[r²SCAN+rVV10] Al2InP3 [P6322], -3.6% biaxial (10-10) strain at constant perpendicular cell length: theoretical energy band gap = 0.0 eV